Q: What does r2SCAN give for Ca2Rh3Ir [#166]?
A: The modulus of elasticity in shear is 57.5 GPa, the elastic modulus is 153 GPa, the Poisson ratio (ν) is 0.33, the calculated density is 9.11 g/cc, the modulus of hydrostatic compression is 146 GPa and the universal anisotropic index is 0.20.

Task: estimate the r2SCAN+rVV10 result for K2LaAcTe4 [#10].
Answer: modulus of elasticity in shear 16.7 GPa, elastic modulus 41.6 GPa, Poisson ratio (ν) 0.25, calculated density 5.01 g/cc, modulus of hydrostatic compression 27.2 GPa and universal anisotropic index 1.0